[HSE06-D3//r²SCAN+rVV10] InMe3 adsorbed on AlN(10-10), with one OH on each top Al and one H on each top N, molecularly adsorbed at 1.08 per nm² (remark: not checked against measurements; the surface is metastable, as it has a lower form): ΔE_ads (negative means binding) = -1.04 eV
[HSE06 on r²SCAN+rVV10 geometries] antipolar orthorhombic (Pbca) Hf0.5Zr0.5O2 with La on 12.5% of the cation sites and compensating vacancies on 3.12% of the O sites, clamped to the polar phase's (001) plane at +2% biaxial strain, in its own lowest orientation, one quasi-random Hf14Zr14La4O62 cell (remark: not checked against measurements; the polar phase is strongly distorted): highest occupied electronic level measured from that of the polar Pca2_1 film, with energies lined up at the anions = -0.01 eV, E_CBM − E_CBM(polar Pca21 film), aligned at the anions = 0.06 eV
[r²SCAN-D4/SMD//B3LYP-D4] cleavage of the Si–O bond in the Ga silicate model cluster SiF₃-OGa(OH)₂(H₂O) by aqueous OH⁻, 1 M etchant, 3 more waters treated explicitly, associative channel (remark: this method missed its lab check; the vibrations don't confirm a saddle; the metal has fewer neighbors than in many solids, so may react far more easily than its film; the metal may hold too few waters; forms with a further bridge, which can be much lower, were left out): Gibbs energy of activation at 25 °C taken as the largest increase from the reactants or any preceding minimum = 31.7 kJ mol⁻¹, log10 of the pseudo-first-order Eyring rate constant per bond in s⁻¹ at 25 °C and 1 mol/L etchant = 7.2
[HSE06 ΔSCF on r²SCAN+rVV10 geometries] beta-Si₃N₄ (101̄0) (clean surface), Cl atom (bonded to Si of the surface) of reacted SiMe3Cl (split into C3H9Si (on N) and Cl (on Si)), coverage = 0.76/nm2 (remark: not checked against measurements; other products may be lower): shift in chlorine 2p3/2 binding energy from that of chlorine bonded to silicon in trimethylchlorosilane (TMCS) vapor = 0.08 eV
[r²SCAN+rVV10] Ti at the coincidence interface of Mo(110) with two sheets of graphene, substitution at the most compressed Mo site, coverage one solute per 1.12 nm², 16:22 surface-cell coincidence, twist 6.2°, graphene strained -0.1%/-2.6% (remark: not checked against measurements; an idealized interface, with no sites tried inside the graphene): segregation energy relative to a substitutional site in bulk Mo (negative = favorable segregation) = -0.54 eV
[B3LYP-D4/C-PCM] splitting of ScF₂(H₂O)-OSc(OH)₂(H₂O) (Sc₂O₃ model cluster) at the Sc–O bond by H₂O₂ (its O–O bond remaining unbroken) under aqueous conditions, 1 M etchant, 3 more waters treated explicitly, bond from the metal to the incoming group forms first (remark: this method missed its lab check; the metal has fewer neighbors than in many solids, so may react far more easily than its film; the metal may hold too few waters; ωB97M-V's barriers on metals are below measured ones; forms with a further bridge, which can be much lower, were left out): Gibbs free energy at 25 °C of the upper point relative to the lower point (points taken from the ωB97M-V barrier) = 38.4 kJ mol⁻¹
[r²SCAN+rVV10] clean Si(001)-2×1, gain peak (mostly the symmetric Ge-H stretch of GeH2 bonded to two Ge) in the infrared difference spectrum (after less before, reacting groups only, field normal to the surface, 20 cm-1 line width) of the step Ge2H6(g) → Ge2H5* + H* (at the two atoms of one dimer (bare Si and bare Ge)), 2.4 nm² cell (remark: the product may have lower forms): harmonic frequency ω = 2106 cm⁻¹
[rev-vdW-DF2] Rh(acac)(CO)2 adsorbed on Rh(111) precovered with 11.4 Al per nm², 1.57 nm² cell, acac: acetylacetonate (remark: the surface itself rearranges; a bond is so stretched that an adsorbate may be little more than its pieces; it may split as it lands; the layer has a lower arrangement that the search missed; the search may have missed a lower arrangement of the layer): net QTAIM charge on the adsorbate = -3.62 e, adsorption-induced work function change = -0.14 eV, highest-frequency harmonic mode of the adsorbate = 3042 cm⁻¹